Computed values

PBE0 gives InSb2Se4Br (C2/m) a formation energy of -0.47 eV/atom.

revPBE gives rock-salt BaTe (Fm$\bar{3}$m, #225) a formation energy of -1.83 eV/atom. Experimentally, BaTe (Fm-3m) has a formation enthalpy of -266 kJ/mol (NaCl type (B1), 298 K).